Within r2SCAN+D3(BJ), HfMoPtS$_6$ (No. 156) is found to have a formation energy per atom of -1.00 eV per atom.

Within r2SCAN, BaLaTi$_2$N$_5$ (No. 123) is found to have an a of 3.976 Å, a c of 8.140 Å, a ρ$_{calc}$ of 5.703 g cm⁻³, a ⟨d$_{NN}$⟩ of 2.146 Å, a shortest N–neighbor distance in the first coordination shell of 1.904 Å and a longest N bond length in the first coordination shell of 2.048 Å.